{"compound": "Sn2Se2S", "space_group": "Pm", "method": "hybrid DFT (HSE06)", "remark": "doubtful: it includes the strain energy of another functional's geometry", "E_mix (ref. Sn2Se3 and Sn2S3, both R-3m) [meV atom⁻¹]": 4.834}
{"compound": "InGaZnO4", "space_group": "R3m", "system": "-1% uniaxial strain along [0001]", "method": "DFT (PBEsol)", "remark": "doubtful", "phonon thermal conductivity along the c-axis at room temperature [W/m-K]": 16.28}
{"compound": "Y2SeOF2", "space_group": "P4mm", "method": "DFT (r2SCAN)", "mass per unit volume [g/cm³]": 5.377, "⟨d_NN⟩ [Å]": 2.278, "mean interatomic distance between oxygen and its 5 nearest neighbouring atoms [Å]": 2.720, "mean interatomic distance between selenium and its 5 nearest neighbouring atoms [Å]": 2.780}
{"compound": "Ga2ZnSnN4", "space_group": "Pm", "method": "DFT (PBEsol)", "mass per unit volume [g/cm³]": 6.364, "⟨d_NN⟩ [Å]": 1.961, "lattice constant a [Å]": 5.346, "lattice constant b [Å]": 3.278, "c-axis length [Å]": 5.652, "conventional unit cell angle β [deg]": 90.03}
{"compound": "ScHfZnGa", "space_group": "P4mm", "method": "DFT (PBEsol)", "stiffness matrix element C13 [GPa]": 94.45, "stiffness matrix element C33 [GPa]": 121.4, "stiffness matrix element C44 [GPa]": 84.92, "unscreened plasma energy averaged over polarisation directions [eV]": 2.181, "ω_p ∥ c [eV]": 1.975, "ρ_0λ averaged over transport directions [10⁻¹⁶ Ω m²]": 42.17}
{"compound": "Ge", "space_group": "Cmcm", "method": "DFT (r2SCAN)", "mean density of states in a window of roughly ±0.2 eV centred on E_F [states/eV per atom]": 0.407, "mean Fermi speed [10⁵ m/s]": 14.94}
{"compound": "BaAuGe3", "space_group": "I4mm", "method": "SevenNet-l3i5 (machine-learned potential)", "shear modulus (VRH average) [GPa]": 13.57, "Young's modulus E in the Hill approximation [GPa]": 37.76, "stiffness matrix element C11 [GPa]": 78.44, "stiffness matrix element C12 [GPa]": 50.00, "stiffness matrix element C13 [GPa]": 47.46, "stiffness matrix element C33 [GPa]": 76.30}
{"compound": "TlGa2AlAs4", "space_group": "I-42m", "method": "BEEF-vdW", "shear modulus (VRH average) [GPa]": 32.33, "Young's modulus E in the Hill approximation [GPa]": 80.47, "stiffness matrix element C11 [GPa]": 81.43, "stiffness matrix element C12 [GPa]": 37.05, "stiffness matrix element C13 [GPa]": 37.96, "stiffness matrix element C33 [GPa]": 84.10}